{"compound": "rhombohedral perovskite LaAlO3", "system": "(Vac_Al–Vac_O) defect complex", "method": "PBE0", "remark": "the host may rearrange around v_Al–v_O(+1); a level of v_Al–v_O may be missing", "transition level above valence band (+1/-1) [eV]": 1.43}
{"compound": "Tl2BaIrO6", "space_group": "No. 31", "method": "DFT-r2SCAN", "field gradient Vzz (Ir) [×10²¹ V/m²]": -19.6, "field gradient's asymmetry (Ir)": 0.18, "quadrupole coupling size (Ir) [MHz]": 387, "highest NQR line (Ir) [MHz]": 195}
{"compound": "amorphous germanium-tellurium (39 at.% Ge and 61 at.% Te)", "method": "r²SCAN+rVV10", "remark": "a learned potential made the glass; the Young's modulus and mean bond length missed their lab checks", "mean coordination": 2.823}
{"compound": "Ba2CaPt2", "space_group": "No. 71", "method": "DFT-r2SCAN", "field gradient Vzz (Pt) [×10²¹ V/m²]": -17.4, "field gradient's asymmetry (Pt)": 0.49}
{"compound": "YCu2Cl6", "space_group": "No. 2", "method": "r²SCAN+U+rVV10", "magnetic moment [μB per atom]": 0.00}
{"compound": "ordered W0.5Mo0.5S2", "space_group": "No. 164", "method": "HSE06 + SOC", "undoped Seebeck coefficient (a, 600 K) [μV/K]": -211, "undoped Seebeck coefficient (c, 600 K) [μV/K]": 213, "undoped Seebeck coefficient (c, 900 K) [μV/K]": 216}
{"compound": "BaNi2Rh", "space_group": "No. 166", "method": "DFT-r2SCAN", "daylight through a 10 nm film [%]": 26}
{"compound": "Mg2SiO4", "space_group": "No. 164", "system": "point defect Al_Si, growth conditions most conducive to defect formation", "method": "r²SCAN with HSE06 band edges", "remark": "further charges may be stable", "formation energy with Fermi level in mid gap [eV]": 0.64}
{"compound": "KNi2S2", "space_group": "No. 139", "method": "DFT-r2SCAN", "Curie temperature [K]": 396}
{"compound": "Y2Au6Al", "space_group": "No. 164", "system": "Au-197 Moessbauer spectrometry", "method": "DFT-r2SCAN", "quadrupole splitting (Au) [mm/s]": -0.58, "field gradient Vzz (Au) [×10²¹ V/m²]": -4.95, "field gradient's asymmetry (Au)": 0.83}
{"compound": "CaBi2MnO6", "space_group": "No. 146", "method": "r²SCAN+U", "rms displacement at 298 K (Ca, c) [Å]": 0.081, "rms displacement at 298 K (Ca, perpendicular to c) [Å]": 0.083, "rms displacement at 298 K (Bi, c) [Å]": 0.082, "rms displacement at 298 K (Bi, perpendicular to c) [Å]": 0.093, "rms displacement at 298 K (Mn, c) [Å]": 0.073, "rms displacement at 298 K (Mn, perpendicular to c) [Å]": 0.068}
{"compound": "NaAuGa3", "space_group": "No. 107", "method": "DFT-r2SCAN", "quadrupole coupling size (Au) [MHz]": 257, "highest NQR line (Au) [MHz]": 129}